First-principles data

1. low-density a-InGaZnO4 (ρ = 5.24 g/cm³), In atom (bonded to 5 O; 3.31 Å from the defect) at an O vacancy holding one H (charge +1; as H on metal; the missing O was bonded to 2 In and 2 Zn; nearest metals In at 2.2 Å, Zn at 2.3 Å, Zn at 3.2 Å, In at 3.3 Å and Ga at 3.5 Å): LAK on r2SCAN geometries (remark: such values missed their lab check, which had only other elements; a learned potential made the glass; includes a lasting rearrangement of the glass) quadrupole coupling C_Q of ¹¹⁵In -310 MHz